Calculated properties

Crystal & Space group & System & Theory & Cubic-to-harmonic force ratio in percent at classical thermal displacements & 4ph percentage of the scattering rate of heat-carrying modes & Percentage contribution of tunneling to thermal conductivity \\
\hline
MnFeSbO6 & P42nm & at 600 K & r2SCAN+U & 18 & 6 & 6 \\
MgSn2O3 & Pnma & at 600 K & DFT (r2SCAN) & 25 & 19 & 25 \\
Mn2 O6 Sn1 Zr1 & R3, #146 & at 600 K & r2SCAN+U & 22 & 14 & 20 \\
Ba4 Ir3 O12 Ta1 & R-3m, #166 & at 600 K & DFT (r2SCAN) & 21 & 16 & 23 \\
Ba2 Ge2 O1 S6 Zn1 & P-42$_{1}$m, #113 & at 600 K & DFT (r2SCAN) & 26 & 16 & 18 \\
Sc3MoO6 & R-3 & at 600 K & r2SCAN+U & 21 & 5 & 14 \\
S3 Sc1 Y1 & Pnma, #62 & at 300 K & DFT (r2SCAN) & 17 & 14 & 16 \\
Ba1 Hg1 O2 & R-3m, #166 & at 600 K & DFT (r2SCAN) & 29 & 23 & 5 \\
wolframite-type nickel molybdate & - & at 300 K & r2SCAN+U & 14 & 5 & 4 \\
indium(III) selenide & R-3c, #167 & at 600 K & r2SCAN+rVV10 & 28 & 14 & 24 \\
GdV(PO4)2 & C2 & at 300 K & r2SCAN+U & 13 & 7 & 9 \\
VAl10 & Fd-3m & at 600 K & DFT (r2SCAN) & 24 & 12 & 51 \\